Within PBE0-D3(BJ)//ωB97X-D3(BJ), the reactant complex of the gas-phase ligand exchange Pt(acac)2 + AlI3 → Pt(acac)I + Al(acac)I2 (singlet; acac: acetylacetonate) (remark: not checked against measurements) is found to have a ΔH(298 K) relative to separated reactants of -108.8 kJ mol⁻¹.
Within ωB97M-V//ωB97X-D3(BJ), an intermediate of the gas-phase ligand exchange Ti(N(CH3)2)4 + SiH2I2 → Ti(N(CH3)2)3I + SiH2IN(CH3)2 (singlet, with both the old and the new bonds) (remark: not checked against measurements) is found to have a ΔH(298 K) relative to separated reactants of -22.5 kJ mol⁻¹.